{"formula": "tetragonal CaMnAsBi", "sg": "I4/mmm, tetragonal", "xc": "r2SCAN", "maximum site-projected spin moment [Bohr magnetons]": 3.909}
{"formula": "hexagonal Fe2Se3O9", "sg": "P63/m, hexagonal", "xc": "PBEsol", "remark": "not the ground state", "maximum site-projected spin moment [Bohr magnetons]": 3.930}
{"formula": "rhombohedral Cs2Ni3ZrF12", "sg": "R-3m, rhombohedral", "xc": "r2SCAN", "maximum site-projected spin moment [Bohr magnetons]": 1.770}
{"formula": "LuCrO3", "sg": "Pnma", "xc": "r2SCAN", "maximum site-projected spin moment [Bohr magnetons]": 2.790, "experimental value": "ordered moment = 2.51 μB (for Cr, 4.2 K)"}